Computed values

Crystal  Functional  Remark  Reaction energy (each species adsorbed separately) [eV]
bond-breaking step that turns adsorbed SiF2N(CH3)2 into adsorbed SiFN(CH3)2 plus fluorine adatom on Si/Ti-terminated Ti5Si3(0001)  optB88-vdW//rev-vdW-DF2  not checked against measurements; the program warned about an electronic state  -0.93